Simulation summary

N2 O1 Zr2, (001) slab, thickness ≈ 8 Å, indices referred to the ordered cell; DFT (PBEsol); valence band maximum below the vacuum level 5.43 eV
Mg1 O2 Zn1 [No. 156], neutral Zn antisite on the Mg site (Zn$_\text{Mg}$) (site 2 of 2), 32-atom supercell, referenced to the pure elements; SevenNet-0+D3(BJ) (machine-learned potential); formation energy E$_f$ 2.48 eV
Cd1 Hg2 I8 Zn1 [No. 121]; PBE+D3(BJ); ρ 5.643 g cm⁻³; average nearest-neighbor distance ⟨d$_{NN}$⟩ 2.750 angstrom; lattice parameter a 6.133 angstrom; c-axis length 24.94 angstrom; average distance from Cd to its 4 nearest neighbors 2.821 angstrom; average distance from Zn to its 4 nearest neighbors 2.640 angstrom
Co9 Mo1 Nb2 [No. 160]; SevenNet-l3i5 (machine-learned potential); Hill-averaged shear modulus G$_H$ 60.74 GPa; E$_{Hill}$ 166.9 GPa; C$_{11}$ 308.5 GPa; C$_{12}$ 194.5 GPa; C$_{13}$ 160.5 GPa; C$_{33}$ 345.2 GPa
W [Im-3m], (110) surface, 11.3 Å film; optB88-vdW (remark: doubtful: it includes the strain energy of another functional's geometry); surface energy 3.35 J/m^2; vs expt.: W (Im-3m): mean surface energy = 2.9 J/m² (crystal-vapour)
Ge1 S1 Se1 Sn1 [No. 11], two-dimensional structure, layer count 1; PBE0@PBE; EA 3.31 eV
Al1 In1 P2(11-20) slab [No. 156], film thickness 4.0 Å; DFT (PBEsol); EA 3.78 eV
Mo1 S4 Ta1 [No. 6], two-dimensional structure, 2 ML; DFT (PBE); density of electronic states g(E) within roughly 0.2 eV on either side of the Fermi level 0.454 states/eV per atom
sodium molybdate [No. 141], substitutional Mn on the Na site (Mn$_\text{Na}$), 1-in-8 replacement; DFT (PBEsol); net spin magnetization integrated over the cell 4 μB; maximum local spin moment 3.821 μB
As1 Ga1 In1 N1(11-20) slab [No. 156], film thickness 3.8 Å; DFT (PBEsol); EA 3.59 eV
Hf3 N5 Zr2 [No. 12], substitutional O on the N site (O$_\text{N}$) (site 3 of 3), O doping level: 20%; DFT (PBEsol); lattice parameter a 10.65 angstrom; unit-cell edge length b 3.196 angstrom; c-axis length 7.805 angstrom; average of the 6 shortest interatomic distances from the doping site 2.319 angstrom; per-atom volume change ΔV/V$_0$ 0.159 %
Al2NP [R3m], (11-20) surface, 6.9 Å film; DFT (PBEsol); valence band maximum below the vacuum level 5.27 eV
TiCo6Ge6 [P6/mmm]; DFT (PBE); density of electronic states g(E) within roughly 0.4 eV on either side of the Fermi level 0.819 states/eV per atom
Al3 Lu1 O6 [No. 146]; r2SCAN meta-GGA; lattice parameter a 4.994 angstrom; c-axis length 13.22 angstrom
Mo1 S4 W1 [No. 59], two-dimensional structure, 2 ML; DFT (PBE); valence band maximum below the vacuum level 5.35 eV
niobium monocarbide [No. 216], substitutional Ga on the Nb site (Ga$_\text{Nb}$), 1-in-16 replacement; PET-OMAD-S (machine-learned potential); substitution energy 1.70 eV